First-principles data

We ran transition-state theory on HSE06-D3(BJ)//r²SCAN+rVV10 (no better than guessing on published processes) on the initial uptake of (1,3-cyclohexadiene)(p-cymene)ruthenium with no inhibitor on (100)-oriented Cu<sub>2</sub>O carrying 5.6 OH/nm² in bridge sites (simulating copper's native oxide) relative to an amorphous SiO<sub>2</sub> substrate carrying 4.1 OH/nm² (precursor partial pressure 10 Pa) (remark: r2SCAN+rVV10 missed its lab check on sticking probabilities; first steps on ideal surfaces, not a film's selectivity; one patch of a glass that a learned potential made; the limits are for a further step that takes 1 s or no time; the slab has a lower form; this approach missed its lab check on selectivity; uptake on SiO2 may be too low; uptake on oxidised Cu may be too low) and found that its lower limit of log10 of the uptake rate on oxidised Cu over that on SiO2 (150 °C) is -16.3, its lower limit of log10 of the uptake rate on oxidised Cu over that on SiO2 (250 °C) is -15.8, its lower limit of log10 of the uptake rate on oxidised Cu over that on SiO2 (350 °C) is -14.5, its upper limit of log10 of the uptake rate on oxidised Cu over that on SiO2 (150 °C) is 8.2, its upper limit of log10 of the uptake rate on oxidised Cu over that on SiO2 (250 °C) is 0.4 and its upper limit of log10 of the uptake rate on oxidised Cu over that on SiO2 (350 °C) is 2.4.